DFT results

At the PBEsol+DMFT level, RuW [Pmma, no. 51] shows a calculated band gap E_g of 0.00 eV. In the lab, RuW (phase not stated) shows a band gap of 0 eV (a metal, no gap).
At the GGA-PBEsol level, Pt5Pd2Zn [I4/mmm] (-2.4% biaxial strain in the (100) plane) shows an electronic DOS in a window of about ±0.2 eV centered on the Fermi energy of 0.973 states/eV per atom, an elastic strain energy of 14.61 meV/atom and an avg. in-plane stress (+ = tension) of -7.012 GPa.